Computed values

Formula  Space group  Case  Theory  Remark  Result  expt.
Na3RbF4  Imma, no. 74  Imma ordering, 50% unlike pairs  PBE+D3  doubtful  direction-averaged hole mass m_h (harmonic mean) 1.717 m_0; highest Γ-point phonon frequency of the simulation cell 386.4 1/cm  -
rock-salt RbBr  Fm-3m, no. 225  uniaxial strain ∥ [001]: -3%  PBEsol  -  direction-averaged hole mass m_h (harmonic mean) 1.220 m_0; energy relative to the unstrained structure 4.265 meV per atom; tension-positive uniaxial stress -1.207 GPa  -
double perovskite Cs2AgInF6  Fm-3m  -  PBE+D3(BJ)  doubtful  direction-averaged hole mass m_h (harmonic mean) 2.092 m_0  -
Sc3In2AlN6  P3m1, no. 156  biaxially strained by +0.75% in the (0001) plane  PBEsol  -  direction-averaged hole mass m_h (harmonic mean) 0.550 m_0; energy relative to the unstrained structure 1.705 meV per atom; average in-plane stress (tensile positive) 3.448 GPa  -
1T-HfS2  P-3m1, no. 164  biaxially strained by +1.5% in the (0001) plane  r²SCAN  -  direction-averaged hole mass m_h (harmonic mean) 0.677 m_0  -
AgBP2S6  -  nanosheet, ε_biax = +1.5% in plane  PBEsol  -  direction-averaged hole mass m_h (harmonic mean) 0.923 m_0  -
BaFCl  P4/nmm, no. 129  -  AM05  -  direction-averaged hole mass m_h (harmonic mean) 1.562 m_0  -
cubic BaSnO3  -  -  GLLB-SC  doubtful  direction-averaged hole mass m_h (harmonic mean) 1.238 m_0  -
21R-SiC  R3m  -0.75% uniaxial strain along [0001]  GFN1-xTB (tight binding)  -  direction-averaged hole mass m_h (harmonic mean) 0.923 m_0  unstrained SiC (4H, P63mc): hole mass = 1 m_e (density-of-states)
In3GaO6  R3, no. 146  -  LDA  doubtful  direction-averaged hole mass m_h (harmonic mean) 1.682 m_0  -
SnGeO4  Pmn21, no. 31  uniaxial strain ∥ [100]: +1%  revPBE+D3  -  direction-averaged hole mass m_h (harmonic mean) 1.550 m_0  -
ScPb2NbO6  Amm2  -  vdW-DF  doubtful  direction-averaged hole mass m_h (harmonic mean) 0.706 m_0  -
TiZrO4  R-3m  at 20 GPa  r²SCAN  -  direction-averaged hole mass m_h (harmonic mean) 0.732 m_0  -
BiAlO3  R3m, no. 160  at p = 7.5 GPa  PBE  -  direction-averaged hole mass m_h (harmonic mean) 1.412 m_0  -
ZrGeSi2O8  Pm, no. 6  -  r²SCAN+D3(BJ)-ATM  -  direction-averaged hole mass m_h (harmonic mean) 1.680 m_0  -
Mo2Se3Te  Imm2, no. 44  biaxially strained by -1.5% in the (010) plane  r²SCAN+rVV10  doubtful  direction-averaged hole mass m_h (harmonic mean) 0.882 m_0  -
Ge3Si11  Imm2  +3% uniaxial strain along [100]  PBE  doubtful: the gap is so narrow that the bands may be inverted  direction-averaged hole mass m_h (harmonic mean) 0.201 m_0  -
InP  -  ε = +2% along [111], all other strain components zero  RPBE  -  direction-averaged hole mass m_h (harmonic mean) 0.077 m_0; energy relative to the unstrained structure 3.181 meV per atom; tension-positive uniaxial stress 2.119 GPa  unstrained InP (zincblende, F-43m): hole mass = 0.6 m_e
GaAl2N3  C222, no. 21  at p = 5 GPa  r²SCAN  -  direction-averaged hole mass m_h (harmonic mean) 0.648 m_0  -
SnPb3O4  I4mm, no. 107  biaxially strained by +1.2% in the (001) plane  SCAN  -  direction-averaged hole mass m_h (harmonic mean) 2.864 m_0  -
MgHfTiO5  Amm2  -  AM05  -  direction-averaged hole mass m_h (harmonic mean) 3.089 m_0  -
monoclinic LaTaO4  -  ε = +1% along [010], all other strain components zero  r²SCAN  -  direction-averaged hole mass m_h (harmonic mean) 2.079 m_0; energy relative to the unstrained structure 0.993 meV per atom; tension-positive uniaxial stress 2.779 GPa  -
SiGe  P-3m1, no. 164  uniaxial strain ∥ [0001]: -3%  GFN1-xTB (tight binding)  doubtful: the gap is so narrow that the bands may be inverted  direction-averaged hole mass m_h (harmonic mean) 0.251 m_0  -
Sc2O3  R3m, no. 160  uniaxial strain ∥ [11-20]: +1.2%  r²SCAN  -  direction-averaged hole mass m_h (harmonic mean) 0.996 m_0  -
SrAlGeH  P3m1, no. 156  -  LDA  -  direction-averaged hole mass m_h (harmonic mean) 0.454 m_0; isotropic shear modulus μ (Hill approximation) 44.58 GPa; VRH Young's modulus 105.9 GPa; elastic stiffness constant C11 154.1 GPa; elastic stiffness constant C12 42.23 GPa  -
W2Mo2Se7Te  P3m1, no. 156  biaxially strained by -3% in the (0001) plane  PBE+D3(BJ)  -  direction-averaged hole mass m_h (harmonic mean) 0.868 m_0; energy relative to the unstrained structure 27.13 meV per atom; average in-plane stress (tensile positive) -7.404 GPa  -
rock-salt KBr  -  at p = 1 GPa  PBE  -  direction-averaged hole mass m_h (harmonic mean) 1.263 m_0  -
rutile SnO2  -  -  LDA  -  direction-averaged hole mass m_h (harmonic mean) 1.409 m_0  -
Ba3SrTe4  Pm-3m  -2% uniaxial strain along [110]  PBEsol  -  direction-averaged hole mass m_h (harmonic mean) 0.349 m_0; energy relative to the unstrained structure 1.887 meV per atom; tension-positive uniaxial stress -0.742 GPa  -
Li2PbTiO4  I-4m2, no. 119  -  GLLB-SC  -  direction-averaged hole mass m_h (harmonic mean) 0.833 m_0  -
LuVS4  I41/amd, no. 141  -  rSCAN  -  direction-averaged hole mass m_h (harmonic mean) 1.124 m_0  -
Na2TaNbO6  P4/mmm, no. 123  uniaxial strain ∥ [100]: -3%  PBEsol  doubtful  direction-averaged hole mass m_h (harmonic mean) 1.579 m_0  -